diamond-structure Ge (Fd-3m) in which Cd replaces 1.56% of the atoms (N_Cd = 6.8×10²⁰ cm⁻³), neutral dopants arranged periodically, fixed undoped r2SCAN cell, without spin-orbit interaction, Ec evaluated at L
functional: LAK on r2SCAN geometries
remark: not checked against measurements
Γ-valley energy relative to the conduction band minimum in the undoped host: 0.032 eV
doping-induced shift of the Γ valley relative to the conduction band edge: -0.007 eV
conduction valley offset ΔEΔ from the band edge at k/kX = 0.81 in the undoped crystal: 0.301 eV
energy shift upon doping of the conduction valley at 0.81 of the Γ–X distance, measured from the band edge: 0.003 eV

GaAlAs2 (P-4m2) with Te on 6.25% of the As sites (1.4×10²¹ cm⁻³), ordered alloy, periodic array of neutral dopants, at the undoped r2SCAN lattice, no spin-orbit coupling
functional: LAK on r2SCAN geometries
remark: not checked against measurements
Γ-valley energy relative to the conduction band minimum in the undoped host: 0.142 eV
energy of the conduction valley at 0.94 of the way from Γ to M relative to the band edge in the undoped host: 0.247 eV
shift on doping of the conduction valley located 0.94 of the way from Γ to M relative to the conduction band minimum: -0.029 eV

P-4m2 phase of GaAlAs2 with cadmium substituted for 6.25% of its aluminum atoms (6.8×10²⁰ dopants per cm³), ordered alloy phase, periodic dopants in the neutral charge state, undoped r2SCAN lattice vectors, spin-orbit effects omitted
functional: TASK on r2SCAN geometries
remark: not checked against measurements
Γ-valley energy relative to the conduction band minimum in the undoped host: 0.160 eV
doping-induced shift of the Γ valley relative to the conduction band edge: -0.010 eV
energy of the conduction valley at 0.94 of the way from Γ to M relative to the band edge in the undoped host: 0.352 eV
shift on doping of the conduction valley located 0.94 of the way from Γ to M relative to the conduction band minimum: 0.031 eV

P-4m2 phase of GaAlAs2 with carbon substituted for 3.12% of its gallium atoms (3.4×10²⁰ dopants per cm³), ordered alloy phase, periodic dopants in the neutral charge state, undoped r2SCAN lattice vectors, spin-orbit effects omitted
functional: TASK on r2SCAN geometries
remark: not checked against measurements
Γ-valley energy relative to the conduction band minimum in the undoped host: 0.161 eV
energy of the conduction valley at 0.94 of the way from Γ to M relative to the band edge in the undoped host: 0.354 eV

diamond-structure Ge (Fd-3m) in which Mn replaces 1.56% of the atoms (N_Mn = 6.8×10²⁰ cm⁻³), neutral dopants arranged periodically, fixed undoped r2SCAN cell, without spin-orbit interaction, Ec evaluated at L
functional: r²SCAN
remark: not checked against measurements; its carriers are neither clearly free nor bound
Γ-valley energy relative to the conduction band minimum in the undoped host: -0.061 eV
doping-induced shift of the Γ valley relative to the conduction band edge: 0.017 eV
conduction valley offset ΔEΔ from the band edge at k/kX = 0.81 in the undoped crystal: 0.346 eV
energy shift upon doping of the conduction valley at 0.81 of the Γ–X distance, measured from the band edge: -0.066 eV

C-doped GaAlAs2 (P-4m2, 1.4×10²¹ cm⁻³, 12.5% of Al sites substituted), ordered alloy phase, periodic dopants in the neutral charge state, undoped r2SCAN lattice vectors, spin-orbit effects omitted
functional: TASK on r2SCAN geometries
remark: not checked against measurements
Γ-valley energy relative to the conduction band minimum in the undoped host: 0.159 eV
doping-induced shift of the Γ valley relative to the conduction band edge: 0.333 eV
energy of the conduction valley at 0.94 of the way from Γ to M relative to the band edge in the undoped host: 0.352 eV
shift on doping of the conduction valley located 0.94 of the way from Γ to M relative to the conduction band minimum: 0.036 eV